Computed values

Formula, Space group, Case, Theory, Remark, Result
bare platinum(111), -, "reaction RuCp2 → Ru(C5H5)* + C5H5* (RuCp2 = bis(cyclopentadienyl)ruthenium), 1.07 nm² slab cell, gas phase at 10 Pa", transition-state theory on r2SCAN+rVV10, this method missed its lab check on sticking probabilities; a higher saddle may lie on the way; its electronic state is in doubt, log10 of the reverse rate constant in s⁻¹ (250 °C) 6.1; log10 of the reaction probability per collision (250 °C) 0.0
the reaction Ru(CH2CHCHCH2)* + O* → Ru(CH2CHCHCH)* + OH* on Ru(10-11), -, -, optB88-vdW//rev-vdW-DF2, this method puts whole depositions too far uphill, reaction energy (each species adsorbed separately) 0.36 eV
4-atom cobalt nucleus on the clean RuO₂(110) surface, -, "lowest-lying isomer found, unreacted with the support", r2SCAN+rVV10, "this method missed its lab check; the slab's magnetism may be an artefact; the reference is hcp Co, though this method puts fcc lower", energy per atom relative to the bulk metal 0.79 eV
(111) face of bare copper, -, "ordered monolayer of the sulfonic acid C4H10O3S (R-SO3H → RSO3* + ½ H2, R = butyl), packing density 3.64 molecules/nm², 1 per supercell", BEEF-vdW on rev-vdW-DF2 geometries, not checked against measurements, "reaction energy per molecule (from the uncoated surface and the gas, negative if favourable) -0.82 eV; work function of the uncoated surface 4.99 eV"
Si(110) with adsorbed H covering the rest of the surface, -, "loss peak (mostly the symmetric Si-H stretch of SiH3 bonded to Ge) in the infrared difference spectrum (after less before, reacting groups only, field normal to the surface, 20 cm-1 line width) of the step SiH3* → SiH* + H2(g) (at two bonded surface atoms (Ge-SiH3 and Ge-H)), supercell cross-section 1.3 nm²", r2SCAN+rVV10, the product may have lower forms, harmonic wavenumber 2195 cm-1
hcp Ru(0001) / 11 atomic planes of Ta-terminated WC-type TaN(0001) / hcp Ru(0001) junction, -, "bottom/middle/top, surface cell ratio 16:13:16, ε_max = 1.4%, in-plane rotation of close-packed rows between adjacent crystals 14° (lower interface), 14° (upper interface)", r2SCAN, an idealized interface, interlayer spacing (between the lower Ru and the TaN) 2.30 Å; shortest Ru-N distance (between the lower Ru and the TaN) 3.76 Å; shortest Ru-Ta distance (between the lower Ru and the TaN) 2.50 Å
Σ3 (445̄)/(2̄2̄7)[11̄0] asymmetric tilt grain boundary in fcc Ir, -, -, PBEsol + Landauer transport, the same calculation in r2SCAN missed its lab check, specific resistance 0.549 fΩ m²; mean electron reflection probability (incident from the (44-5) grain) 50.7 %; mean electron reflection probability (incident from the (-2-27) grain) 53.8 %; Landauer conductance per area 0.9518 ×10¹⁵ S/m²
reactant complex of the gas-phase abstraction Ru(EtCp)(dmpd) + CH3 → Ru(CH3C(CH2)CHC(CH2)CH2)(EtCp) + CH4, -, "doublet; dmpd: 2,4-dimethylpentadienyl", ωB97X-D3(BJ), -, C-H distance (bond that the reaction breaks) 1.10 Å; C-H Mayer bond order (bond that the reaction breaks) 0.94; C-H distance (bond that the reaction forms) 3.03 Å; C-H Mayer bond order (bond that the reaction forms) 0.00
splitting of SiH₃CH₃* into CH₃* and SiH₃* on the tetragonal WSi₂(112) surface with silicon as the outermost layer, -, -, rev-vdW-DF2, this method missed its lab check, activation barrier from the adsorbed reactant 1.21 eV; energy of the transition state relative to the gas-phase reactant 0.90 eV
ZrHfO₄, Pc, "Al_Zr center, polar orthorhombic phase, Hf and Zr in alternate (001) planes, charge 0, spin 1/2, about C1 symmetry, nucleus: Zr with 7 O at 2.04 to 2.29 Å, 3.68 Å from the atom with the most spin", PBEsol on HSE06 geometries, "a lower, rearranged state exists; the isotropic part lacks core polarization", axial ⁹¹Zr hyperfine coupling b (A∥ = a + 2b) 0.17 MHz
Nb, Im3̄m, "free-standing (110) slab, 1.17 nm thick,, 5 ML, T = 300 K, I ∥ [11̄1̄]", PBEsol on rescaled r2SCAN geometries, not checked against measurements, ballistic conductance per width (Fermi level shifted by -0.2 eV) 23.6 G₀/nm; ballistic conductance per width (Fermi level shifted by -0.1 eV) 22.7 G₀/nm; ballistic conductance per width (Fermi level shifted by +0.1 eV) 19.5 G₀/nm; ballistic conductance per width (Fermi level shifted by +0.2 eV) 19.1 G₀/nm
one excess Y atom in methyl-terminated silicate glass (SiCOH) having 2 methyl groups per 3 Si atoms, -, "+2 charge state, Fermi level at the middle of the gap, averaged over supercells using the most stable site in each", r2SCAN+rVV10 on r2SCAN geometries, not checked against measurements; the glass is a bond-switching model, solution energy (against bulk Y) 0.57 eV; solution energy (against a free Y atom) -3.76 eV
amorphous In-Ga-Zn oxide (In:Ga:Zn = 1:3:6), -, "O atom (bonded to 1 In, 1 Ga and 2 Zn; 2.59 Å from the defect) at an O vacancy holding one H (charge -1; as H on metal; the missing O was bonded to 1 Ga and 3 Zn; nearest metals Ga at 1.7 Å, Zn at 2.0 Å, Zn at 2.7 Å, Zn at 3.1 Å and Zn at 3.2 Å)", r2SCAN, "such values missed their lab check; a learned potential made the glass; it may ionize in a larger cell; metals trap two of the electrons, and in HSE06 such forms are almost never as stable as charge +1; the sign means little, as η is near 1", quadrupole coupling C_Q of ¹⁷O -2.80 MHz; field-gradient asymmetry η 0.91
reactant complex of the gas-phase ligand exchange Pt(acac)2 + Zn(C2H5)2 → Pt(C2H5)(acac) + Zn(C2H5)(acac), -, singlet; acac: acetylacetonate, ωB97X-D3(BJ), -, Zn-O distance (bond that the reaction forms) 2.42 Å; Zn-O Mayer bond order (bond that the reaction forms) 0.06
pair of neutral Ti and As atoms in vacuum, -, lowest-energy spin-unrestricted solution found, scalar-relativistic PBE0, unlike r2SCAN's, net number of unpaired spins (1.6 Å apart) 1
CHC(ads) → CH(ads) + C(ads) on Rh(211), -, -, optB88-vdW//rev-vdW-DF2, the same calculation in rev-vdW-DF2 missed its lab check, activation barrier from the adsorbed reactant 1.52 eV
AlPt₂, Pmma, "r²SCAN geometry, b < c < a setting", HSE06, -, mean Fermi velocity 4.54 ×10⁵ m/s
"W at the Cu/β-Si₃N₄ coincidence phase boundary, (111) plane of Cu against (0001) plane of β-Si₃N₄", -, "Γ = 1/0.50 atoms/nm², 9:1 interface supercell, twisted by 0°, Si₃N₄ lattice strained -0.3% and -0.3%", r2SCAN, "not checked against measurements; an idealized interface, with no sites tried inside the Si3N4", segregation energy from a substitutional site in bulk Cu (negative if bound) (most stable site) -0.59 eV
gaseous AlMe(iPr), -, name: isopropyl(methyl)aluminium, binary-encounter-Bethe (BEB) theory on Hartree-Fock orbitals with an ωB97M-V threshold, not checked against measurements, "electron-impact ionization rate coefficient (Maxwellian electrons, kT = 2 eV) 1.1e-15 m³/s; electron-impact ionization rate coefficient (Maxwellian electrons, kT = 3 eV) 5.5e-15 m³/s; electron-impact ionization rate coefficient (Maxwellian electrons, kT = 5 eV) 2.7e-14 m³/s; electron-impact ionization rate coefficient (Maxwellian electrons, kT = 10 eV) 1.2e-13 m³/s"
bare W(110) against amorphous Si₃N₄ having 4.3 NH₂ and 4.3 NH sites per nm², -, "initial uptake of bis(tert-butylimido)bis(dimethylamido)molybdenum after the inhibitor (dimethylamino)trimethylsilane (100 Pa; a full layer wherever it stays), 10 Pa precursor partial pressure", transition-state theory on r2SCAN+rVV10 (no better than guessing on published processes), "this method missed its lab check on sticking probabilities; first steps on ideal surfaces, not a film's selectivity; one patch of a glass that a learned potential made; the limits are for a further step that takes 1 s or no time; the slab has a lower form; this approach missed its lab check on selectivity; uptake on W(110) may be too low", lower limit of log10 of the uptake rate on W(110) over that on Si3N4 (350 °C) -17.9; upper limit of log10 of the uptake rate on W(110) over that on Si3N4 (350 °C) -16.3
pair of neutral Mo and Hg atoms in vacuum, -, "lowest-lying state found, measured from the free-atom dissociation limit", scalar-relativistic LDA, not checked against measurements, interaction energy (2.6 Å apart) -0.516 eV; interaction energy (2.8 Å apart) -0.613 eV
oxygen vacancy in amorphous indium–zinc oxide (In:Zn atomic ratio 2:1), -, "site-averaged, Fermi level at the conduction band minimum (n-type limit), ½O₂ reference", HISS, a learned potential made the glass; not checked against measurements, formation energy (charge +2) 3.02 eV
the reaction CH3NC* + O* → CH2NC* + OH* on Co(0001), -, -, rev-vdW-DF2, this method missed its lab check, activation barrier from the separately adsorbed reactants 1.14 eV
a-Si₃N₄ with 4.3 NH₂/nm² and 4.3 NH/nm², -, "tetrakis(dimethylamido)hafnium adsorbed on a full inhibitor layer of benzotriazole (bound by benzotriazole + NH2* → C6H4N3* + NH3; 3.4 per nm²), less one molecule per cell,, simulation cell cross-section 1.16 nm²", r2SCAN+rVV10, not checked against measurements; one patch of a glass that a learned potential made; the slab has a lower form, molecular adsorption energy (negative if bound) -1.05 eV
amorphous SiO₂ bearing 4.1 OH groups per square nanometer, -, "O atom (in H3OSi; bonded to H and Si; accepting an H bond from O, donating an H bond to O) of the adsorbed product of the step O-SiH2I* + H2O → O-SiH2(OH)* + HI (earlier: SiH2I2 binds at O-H and loses I as HI), surface coverage 0.69 nm⁻²", PBEsol ΔSCF on r2SCAN+rVV10 geometries, "not checked against measurements; one small patch, and a learned potential made the glass; the surface is metastable, as it has a lower form; the product may have lower forms", core-level O 1s binding-energy shift (relative to O bonded to 2 H in gaseous H2O) -1.55 eV
an isolated pair of neutral Cd and Bi atoms, -, "lowest electronic state found, relative to the separate atoms", scalar-relativistic Hartree-Fock, not checked against measurements, interaction energy (0.4 Å apart) 8731.0 eV; interaction energy (0.45 Å apart) 6125.5 eV; interaction energy (0.5 Å apart) 4451.7 eV; interaction energy (0.6 Å apart) 2520.8 eV; interaction energy (0.7 Å apart) 1471.5 eV; interaction energy (0.8 Å apart) 883.8 eV
gas-phase dissociative ionization e⁻ + CuCp → Cu + Cp⁺ + 2 e⁻, -, -, CCSD(T)//ωB97X-D3(BJ), not checked against measurements, thermochemical threshold energy at 0 K 11.02 eV
"the aqueous conversion of [TaO(H3SiO4)(OH)3(H2O)]⁻ (distorted octahedral, singlet, ligand bound by 1 O, protonated at O ×3) to [Ta(H3SiO4)(OH)5]⁻ (octahedral, singlet, ligand bound by 1 O, protonated at O ×3)", -, "balanced by liquid water; ligand, in any protonation state: silicate", PBE0-D3(BJ)/SMD//B3LYP-D4 with no outer waters, not checked against measurements, standard Gibbs energy change at 25 °C -3.6 kJ/mol
hydrogen interstitial (H_i) in amorphous In-Ga oxide with In:Ga = 1:1, -, site mean, HSE06, "a learned potential made the glass; probably too shallow; leaves out levels buried in the valence band, so may be too shallow", filled Kohn-Sham level of H relative to the conduction band minimum (charge -1) -2.17 eV
amorphous HfO₂ surface bearing 6.7 OH groups per nm², -, "reaction O-H* + Hf(NMe2)4 → O-Hf(NMe2)3* + HNMe2 (Hf(NMe2)4 = tetrakis(dimethylamido)hafnium) at a full inhibitor layer of pyrrole (bound by pyrrole + OH* → C4H4N* + H2O; 3.3 per nm²), simulation cell cross-section 1.19 nm²", optB88-vdW//r2SCAN+rVV10, not checked against measurements; an unconfirmed saddle; one patch of a glass that a learned potential made, "transition-state energy (relative to the separated reactants) -0.40 eV; activation barrier (from the adsorbed state) 0.85 eV; shift of the transition-state energy by the inhibitor (inhibited less uninhibited surface, each at its best site) 1.62 eV"
rutile-structured TiO₂ with 2 dysprosium substituted for titanium and 1 missing oxygen atom per 8 formula units, -, "Imm2 symmetry, lowest in energy of the configurations tested, relaxed at zero stress, axes as in ideal rutile (a ≤ b)", LDA, the same calculation in r2SCAN+rVV10 missed its lab check; undoped rutile TiO2 comes out much too soft, soft-mode frequency along a 60 cm-1; soft-mode frequency along b 60 cm-1; soft-mode frequency along c 119 cm-1; soft-mode share of the ionic permittivity along a 0.14; soft-mode share of the ionic permittivity along b 0.14; soft-mode share of the ionic permittivity along c 0.21
H₂O₂ on hydroxylated monoclinic ZrO₂(1̄11) with 4.5 bridging OH per nm², -, "coverage 0.75 per nm², reacted: split into O2H (on Zr) and H (on O), 1 O-H bond opened", rev-vdW-DF2//r2SCAN+rVV10, not checked against measurements; other products may be lower, reactive adsorption energy from the gas (negative if exothermic) -1.44 eV